Simulation summary

Sc2SrSe4 in Fd-3m, no. 227 | PET-OMAD-S (machine-learned potential) | elastic constant C11 50.65 GPa | elastic constant C12 54.96 GPa | elastic constant C44 26.09 GPa
HgSnS2 in P-3m1, no. 164 | rSCAN (remark: doubtful: it includes the strain energy of another functional's geometry) | energy of formation -0.34 eV/atom